Computed values

According to DFT (r2SCAN), TlIn3S3 in Pnnm (temperature: 300) has a lattice thermal conductivity along [001] at 300 K obtained by solving the BTE with r2SCAN force constants of 1.67 W m⁻¹ K⁻¹.
According to r²SCAN+rVV10, Cd4SbP3 in Pc (temperature: 300) has a lattice thermal conductivity along [001] at 300 K obtained by solving the BTE with r2SCAN force constants of 0.96 W m⁻¹ K⁻¹.
At the DFT (r2SCAN) level, GeSi9C10 in P3m1 (temperature: 300) shows a lattice thermal conductivity along [001] at 300 K obtained by solving the BTE with r2SCAN force constants of 121.98 W m⁻¹ K⁻¹.
According to DFT (r2SCAN), LiLa2O6As in P-1 (temperature: 300) has a lattice thermal conductivity along [001] at 300 K obtained by solving the BTE with r2SCAN force constants of 3.15 W m⁻¹ K⁻¹.
According to DFT (r2SCAN), orthorhombic Y2TiO5 in Pnma (temperature: 300) has a lattice thermal conductivity along [001] at 300 K obtained by solving the BTE with r2SCAN force constants of 6.47 W m⁻¹ K⁻¹.
At the DFT (r2SCAN) level, Mg2HgCdS4 in Pmm2 (temperature: 300) shows a lattice thermal conductivity along [001] at 300 K obtained by solving the BTE with r2SCAN force constants of 1.62 W m⁻¹ K⁻¹.
According to DFT (r2SCAN), Li6Zn3Ge3O4N4F4 in I-4 (temperature: 300) has a lattice thermal conductivity along [001] at 300 K obtained by solving the BTE with r2SCAN force constants of 6.67 W m⁻¹ K⁻¹.
According to DFT (r2SCAN), Zn2PdO3 in P-4m2 (temperature: 300) has a lattice thermal conductivity along [001] at 300 K obtained by solving the BTE with r2SCAN force constants of 18.46 W m⁻¹ K⁻¹ and a r2SCAN gain in phonon thermal conductivity at 300 K with all elements monoisotopic of 8.4 %.
At the DFT (r2SCAN) level, AlGaAg2Te4 in I-4 (temperature: 300) shows a lattice thermal conductivity along [001] at 300 K obtained by solving the BTE with r2SCAN force constants of 1.61 W m⁻¹ K⁻¹.
At the r²SCAN+rVV10 level, V5K3O14 in P-1 (temperature: 300) shows a lattice thermal conductivity along [001] at 300 K obtained by solving the BTE with r2SCAN force constants of 0.95 W m⁻¹ K⁻¹.
According to DFT (r2SCAN), BaZn2(AsO4)2 in R-3 (temperature: 300) has a lattice thermal conductivity along [001] at 300 K obtained by solving the BTE with r2SCAN force constants of 1.35 W m⁻¹ K⁻¹.
At the r²SCAN+rVV10 level, 15R-ZnS in R3m (temperature: 300) shows a lattice thermal conductivity along [001] at 300 K obtained by solving the BTE with r2SCAN force constants of 30.48 W m⁻¹ K⁻¹. Experiment gives ZnS (phase not stated) a thermal conductivity of 27 W/(m K) (polycrystal, CVD, multispectral grade).
At the DFT (r2SCAN) level, α-V2Zn3O8 (temperature: 300) shows a lattice thermal conductivity along [001] at 300 K obtained by solving the BTE with r2SCAN force constants of 4.01 W m⁻¹ K⁻¹.
According to DFT (r2SCAN), ScZn4KO6 in R-3m (temperature: 300) has a lattice thermal conductivity along [001] at 300 K obtained by solving the BTE with r2SCAN force constants of 7.94 W m⁻¹ K⁻¹.
At the r²SCAN+rVV10 level, Ag2LiRb3Si3Te9 in P2_13 (temperature: 300) shows a lattice thermal conductivity along [001] at 300 K obtained by solving the BTE with r2SCAN force constants of 0.17 W m⁻¹ K⁻¹.
According to DFT (r2SCAN), CsKLiBiO3 in P21/m (temperature: 300) has a lattice thermal conductivity along [001] at 300 K obtained by solving the BTE with r2SCAN force constants of 0.94 W m⁻¹ K⁻¹.
According to DFT (r2SCAN), Sc2O3 in R-3c (temperature: 300) has a lattice thermal conductivity along [001] at 300 K obtained by solving the BTE with r2SCAN force constants of 15.73 W m⁻¹ K⁻¹. In the lab, Sc2O3 (Ia-3) shows a thermal conductivity of 16.5 W/(m K) (undoped).
At the DFT (r2SCAN) level, CdSb2 in Pna2_1 (temperature: 300) shows a lattice thermal conductivity along [001] at 300 K obtained by solving the BTE with r2SCAN force constants of 3.54 W m⁻¹ K⁻¹.
At the DFT (r2SCAN) level, beta-Ge3N4 in P6_3/m (temperature: 300) shows a lattice thermal conductivity along [001] at 300 K obtained by solving the BTE with r2SCAN force constants of 103.30 W m⁻¹ K⁻¹.
At the DFT (r2SCAN) level, BaSrCu4O8 in Cmmm (temperature: 300) shows a lattice thermal conductivity along [001] at 300 K obtained by solving the BTE with r2SCAN force constants of 3.04 W m⁻¹ K⁻¹.
According to DFT (r2SCAN), TlPt2Fe6LaSb24 in R-3 (temperature: 300) has a lattice thermal conductivity along [001] at 300 K obtained by solving the BTE with r2SCAN force constants of 2.11 W m⁻¹ K⁻¹.
According to DFT (r2SCAN), Be5PdTe6 in P42/mmc (temperature: 300) has a lattice thermal conductivity along [001] at 300 K obtained by solving the BTE with r2SCAN force constants of 9.03 W m⁻¹ K⁻¹.
According to DFT (r2SCAN), Zn2MgO3 in P6_3mc (temperature: 300) has a lattice thermal conductivity along [001] at 300 K obtained by solving the BTE with r2SCAN force constants of 25.75 W m⁻¹ K⁻¹.
At the DFT (r2SCAN) level, GaAlN2 in R3m (temperature: 300) shows a lattice thermal conductivity along [001] at 300 K obtained by solving the BTE with r2SCAN force constants of 115.45 W m⁻¹ K⁻¹.